DFT results

| compound | space group | case | functional | remark | result |
|---|---|---|---|---|---|
| W(110)/m-HfO2(010)/W(110) MIM structure with 5.6 added oxygen atoms per nm² | - | Hf atom (bonded to 6 O at 2.05 to 2.18 Å and 1 H at 2.21 Å; bonded to the added H; 2.8 Å into the monoclinic HfO2(010) from the electrode's outer plane) at H on O's site (1.8 Å into the monoclinic HfO2(010) from the electrode's outer plane) in a stack | LAK ΔSCF on r²SCAN geometries | atoms' shifts narrowly missed their lab check; one small model of the interface; includes a wider rearrangement of the stack; a final state screened by an electron from the metal, up to 1 eV under the poorly screened one; the shift's zero is unsure by a few tenths of an eV; the frozen core made Hf's shifts 21% too large in test molecules | core-level Hf 4f binding-energy shift (relative to the mean line 3 to 5.5 Å from the metal in the monoclinic HfO2(010) without the defect) -0.64 eV |
| layer of (100)-oriented o-Hf0.5Zr0.5O2 with an amorphous SiO2 underlayer | - | Hf atom (bonded to 5 O at 1.94 to 2.16 Å; 2.3 Å from the defect's centre; 1.1 Å into the orthorhombic Hf0.5Zr0.5O2 from the interface) at an O vacancy (charge 0; 0.6 Å into the amorphous SiO2 from the interface) in a stack | PBEsol ΔSCF on HSE06 geometries | atoms' shifts narrowly missed their lab check; one small model of the interface; the alloy is an ordered stand-in; includes a wider rearrangement of the stack; the frozen core made Hf's shifts 21% too large in test molecules | core-level Hf 4f binding-energy shift (relative to the same atom without the defect) -0.45 eV; initial-state part of the Hf 4f shift (relative to the same atom without the defect) -0.51 eV; final-state (screening) part of the Hf 4f shift (relative to the same atom without the defect) 0.06 eV |
| all-amorphous HfO2-on-In2O3 stack | - | Hf atom (bonded to 5 O at 2.01 to 2.19 Å and 1 F at 2.11 Å; bonded to the added F; 5.7 Å into the amorphous HfO2 from the other interface) at an O vacancy with added F (charge +1; 5.5 Å into the amorphous HfO2 from the interface) in a stack | HSE06 ΔSCF | atoms' shifts narrowly missed their lab check; one small model of the interface; the frozen core made Hf's shifts 21% too large in test molecules | core-level Hf 4f binding-energy shift (relative to the mean line inside the amorphous HfO2 without the defect) 0.53 eV |
| all-amorphous HfO2-on-Al2O3 stack | - | Hf atom (bonded to 1 H at 1.98 Å and 6 O at 2.03 to 2.30 Å; bonded to the added H; 5.7 Å into the amorphous HfO2 from the other interface) at interstitial H (charge -1; 4.2 Å into the amorphous HfO2 from the interface) in a stack | r²SCAN ΔSCF on HSE06 geometries | atoms' shifts narrowly missed their lab check; one small model of the interface; includes a wider rearrangement of the stack; the frozen core made Hf's shifts 21% too large in test molecules | core-level Hf 4f binding-energy shift (relative to the mean line inside the amorphous HfO2 without the defect) -0.53 eV |
| HfO2 film on the Si(001) substrate | - | Hf atom (bonded to 6 O at 2.00 to 2.31 Å and 1 F at 2.66 Å; bonded to the added F; 3.1 Å into the amorphous HfO2 from the interface) at an O vacancy with added F (charge +1; 0.5 Å into the amorphous HfO2 from the interface) in a stack | r²SCAN ΔSCF on HSE06 geometries | atoms' shifts narrowly missed their lab check; one small model of the interface; a final state kept from drawing electrons into an empty level; the frozen core made Hf's shifts 21% too large in test molecules | core-level Hf 4f binding-energy shift (relative to the mean line inside the amorphous HfO2 without the defect) 0.11 eV |
| layer of (100)-oriented o-Hf0.5Zr0.5O2 with an amorphous Al2O3 underlayer | - | Hf atom (bonded to 6 O at 2.07 to 2.32 Å; 2.1 Å from the defect's centre; 1.1 Å into the orthorhombic Hf0.5Zr0.5O2 from the interface) at an O vacancy (charge 0; at the interface) in a stack | HSE06 ΔSCF | atoms' shifts narrowly missed their lab check; one small model of the interface; the alloy is an ordered stand-in; the frozen core made Hf's shifts 21% too large in test molecules | core-level Hf 4f binding-energy shift (relative to the same atom without the defect) -0.99 eV |
| amorphous SiO2 with a monoclinic HfO2(001) overlayer | - | Hf atom (bonded to 6 O at 2.05 to 2.32 Å and 1 Si at 2.82 Å; 1.9 Å from the defect's centre; 1.0 Å into the monoclinic HfO2 from the interface) at an O vacancy (charge 0; 0.6 Å into the amorphous SiO2 from the interface) in a stack | PBEsol ΔSCF on HSE06 geometries | atoms' shifts narrowly missed their lab check; one small model of the interface; the frozen core made Hf's shifts 21% too large in test molecules | core-level Hf 4f binding-energy shift (relative to the mean line inside the monoclinic HfO2 without the defect) 0.32 eV; initial-state part of the Hf 4f shift (relative to the mean line inside the monoclinic HfO2 without the defect) 0.48 eV; final-state (screening) part of the Hf 4f shift (relative to the mean line inside the monoclinic HfO2 without the defect) -0.16 eV |
| hexagonal La2O3 | - | (Si_La + Hf_La) complex, charge +2, atom: Hf with 6 O at 2.08 to 2.18 Å, part of the defect | r²SCAN ΔSCF | such values missed their lab check, which had only other elements; the frozen core may make Hf's shifts 10 to 20% too large | core-level Hf 4f binding-energy shift (relative to Hf on La's site at charge +1) 0.14 eV; initial-state part of the Hf 4f shift (relative to Hf on La's site at charge +1) 0.11 eV; final-state (screening) part of the Hf 4f shift (relative to Hf on La's site at charge +1) 0.03 eV |
| amorphous HfO2 film with TaN(001) top and bottom electrodes and 4.8 × 10¹⁴ cm⁻² of extra oxygen | - | Hf atom (bonded to 5 O at 2.01 to 2.07 Å; bonded to the added O; 2.8 Å into the amorphous HfO2 from the electrode's outer plane) at O on N's site (0.9 Å outside the electrode's outer plane) in a stack | r²SCAN ΔSCF | atoms' shifts narrowly missed their lab check; one small model of the interface; the stack has a lower, rebuilt form; without the defect, a final state screened by an electron from the metal, up to 1 eV under the poorly screened one; a final state screened by an electron from the metal, up to 1 eV under the poorly screened one; the frozen core made Hf's shifts 21% too large in test molecules | core-level Hf 4f binding-energy shift (relative to the same atom without the defect) -0.23 eV |
| monoclinic HfO2 | P21/c | Co_i, charge -1, atom: Hf with 7 O at 2.04 to 2.35 Å and 1 Co at 2.57 Å, 2.6 Å from the defect | r²SCAN ΔSCF | such values missed their lab check, which had only other elements; the frozen core may make Hf's shifts 10 to 20% too large; less sure, as charge may have moved towards the hole | core-level Hf 4f binding-energy shift (relative to the perfect crystal) -1.06 eV; final-state (screening) part of the Hf 4f shift (relative to the perfect crystal) -0.44 eV |
| HfO2 (amorphous) on WSe2 (monolayer) | - | Hf atom (bonded to 7 O at 2.05 to 2.54 Å and 1 F at 2.08 Å; bonded to the added F; 3.0 Å into the amorphous HfO2 from the interface) at an O dangling bond (backed by two Hf) with F in place of the O (charge 0; 1.4 Å into the amorphous HfO2 from the interface) in a stack | r²SCAN ΔSCF on HSE06+D3(BJ) geometries | atoms' shifts narrowly missed their lab check; one small model of the interface; the frozen core made Hf's shifts 21% too large in test molecules | core-level Hf 4f binding-energy shift (relative to the same atom without the defect) 0.24 eV |
| all-amorphous HfO2-on-InGaZnO4 stack | - | Hf atom (bonded to 5 O at 1.94 to 2.12 Å; 2.4 Å from the defect's centre; 1.2 Å into the amorphous HfO2 from the interface) at an O vacancy (charge +2; 1.8 Å into the amorphous HfO2 from the interface) in a stack | HSE06 ΔSCF | atoms' shifts narrowly missed their lab check; one small model of the interface; the frozen core made Hf's shifts 21% too large in test molecules | core-level Hf 4f binding-energy shift (relative to the same atom without the defect) 0.61 eV |
| ordered Hf0.5Zr0.5O2 | Pc | (Y_Zr + La_Hf) complex, polar orthorhombic phase, Hf and Zr in alternate (001) planes, charge 0, atom: Hf with 8 O at 1.99 to 2.64 Å, 3.4 Å from the defect | r²SCAN ΔSCF | such values missed their lab check, which had only other elements; the frozen core may make Hf's shifts 10 to 20% too large | core-level Hf 4f binding-energy shift (relative to the perfect crystal) -0.01 eV; initial-state part of the Hf 4f shift (relative to the perfect crystal) -0.02 eV; final-state (screening) part of the Hf 4f shift (relative to the perfect crystal) 0.01 eV |
| all-amorphous HfO2-on-In3GaZn2O8 stack | - | Hf atom (bonded to 5 O at 1.99 to 2.18 Å and 1 Zn at 3.06 Å; 2.0 Å from the defect's centre; at the interface) at an O vacancy (charge 0; 0.1 Å into the amorphous HfO2 from the interface) in a stack | r²SCAN ΔSCF on HSE06 geometries | atoms' shifts narrowly missed their lab check; one small model of the interface; the frozen core made Hf's shifts 21% too large in test molecules | core-level Hf 4f binding-energy shift (relative to the same atom without the defect) -0.21 eV |